Calculated properties

DFT (r2SCAN) gives tetragonal Pt4Ge (I41/amd, no. 141) a magnetic moment per atom of 0.00 μ_B/atom.

DFT (r2SCAN) predicts that Ba5CuC2O2 (Pm) (remark: the magnetic order is undecided) has a magnetic moment per atom of 0.02 μ_B/atom.

r2SCAN+U+rVV10 predicts that hexagonal CsMnBr3 (P63/mmc, no. 194) has a magnetic moment per atom of 0.00 μ_B/atom.

DFT (r2SCAN) predicts that rhombohedral Re4Mn (R-3m, no. 166) has a rigidity modulus of 138 GPa and a Young's modulus (Y) of 353 GPa.

r2SCANh predicts that PbB4O7 (Pmn21) has a magnetic moment per atom of 0.00 μ_B/atom.

DFT (r2SCAN) gives orthorhombic TlCu3Ti2Te5 (Cmcm, no. 63) a crystal density of 6.95 g/cc, an energy above the convex hull of competing phases of 117 meV per atom, an E_coh of 3.55 eV atom⁻¹ and an electronic density of states at the Fermi level N(E_F) of 0.03 per eV per atom.

r2SCAN+U predicts that orthorhombic Mg2VO3 (Pmma, no. 51) has a crystal density of 4.26 g/cc and an energy above the convex hull of competing phases of 37 meV per atom.

DFT (r2SCAN) predicts that the (100) face of tetragonal LaMoN3 (P4mm, no. 99) has a specific surface energy of 1.09 J/m².

DFT (r2SCAN) predicts that rhombohedral Sc4BN5 (R-3m, no. 166) has a magnetic moment per atom of 0.00 μ_B/atom.

DFT (r2SCAN) predicts that rhombohedral Er2Mn3Rh4B6 (R-3m, no. 166) (remark: 4f moments left out) has a magnetic moment per atom of 0.00 μ_B/atom.

DFT (r2SCAN) predicts that cubic Ba2MoTcO6 (Fm-3m, no. 225) has a crystal density of 7.11 g/cc, an energy above the convex hull of competing phases of 24 meV per atom, an E_coh of 5.84 eV atom⁻¹ and an electronic density of states at the Fermi level N(E_F) of 0.27 per eV per atom.

r2SCAN+U gives orthorhombic BaSrTiF6 (Aea2, no. 41) (remark: the magnetic order is undecided) a maximum local magnetic moment of 1.29 μB, a net magnetization of 0.15 T and an energy gain of the FM state over the most stable alternative spin configuration of 0.0 meV per magnetic atom.